DFT results

Formula  Theory  Remark  log10[k∞(200 °C)/s⁻¹]  log10[k∞(300 °C)/s⁻¹]  log10[k∞(400 °C)/s⁻¹]
gas-phase reaction SbH2(OEt) → SbH3 + MeCHO  transition-state theory on ωB97M(2)//PBE0-D3(BJ)  not checked against measurements  -12.4  -7.8  -4.6
gas-phase reaction S(NEt2)2 → SH(NEt2) + EtN=CHMe  transition-state theory on PBE0-D3(BJ)  not checked against measurements  -9.3  -5.3  -2.5
gas-phase reaction Ge(NEt2)2 → Ge(NHEt)(NEt2) + C2H4  transition-state theory on PBE0-D3(BJ)  not checked against measurements  -15.7  -10.6  -7.0
gas-phase reaction ZnMe(NEt2) → ZnHMe + EtN=CHMe  transition-state theory on PBE0-D3(BJ)  not checked against measurements  -5.3  -2.0  0.4
gas-phase reaction TiCp2HMe → TiCp2 + CH4  transition-state theory on ωB97M(2)//PBE0-D3(BJ)  not checked against measurements; the products need a change of spin  5.3  6.6  7.5
gas-phase reaction BMe2(NEt2) → BMe2(NHEt) + C2H4  transition-state theory on ωB97M(2)//PBE0-D3(BJ)  not checked against measurements  -25.2  -18.4  -13.6
gas-phase reaction GaCl2(NEtMe) → GaHCl2 + MeN=CHMe  transition-state theory on CCSD(T)//PBE0-D3(BJ)  not checked against measurements  -5.8  -2.5  -0.1
the gas-phase reaction Hf(NHEt)(NMe2)3 → HfH(NMe2)3 + HN=CHMe  transition-state theory on ωB97M-V//PBE0-D3(BJ)  not checked against measurements; the saddle lies below the separated products  -5.1  -1.9  0.3